DFT results

Within r2SCAN, the (11-20) SrCaPtAl surface in R3m, no. 160 (film thickness 8.6 Å) is found to have a workfunction of 3.2 eV.
the (11-20) KHBr2 surface in P6_3/mmc, no. 194 (film thickness 12.8 Å) was studied in vdW-DF-cx, where its calculated VBM–CBM gap equals 4.8 eV.
A free-standing 2D crystal of ordered HfS1.5Se0.5 in P-3m1, no. 164 (2-layer stack) was studied in optB86b-vdW, where its electron affinity χ equals 5.4 eV.
Within PBEsol, the (11-20) Co3Cu4 surface in R3m, no. 160 (film thickness 5.0 Å) is found to have an electronic density of states near the Fermi level (within about 0.2 eV) of 0.788 states/eV per atom, a spin polarization around the Fermi energy of -51.02 % and a max. atomic spin moment m_s of 1.839 μ_B.